Simulation summary

As2Pd8Si3Y2 (Cmce, no. 64) was studied in r²SCAN, where its ΔH_f equals -0.9 eV/atom.
Within r2SCAN+rVV10, B14As3P11 (P-4m2) is found to have a ΔH_f of -0.4 eV/atom.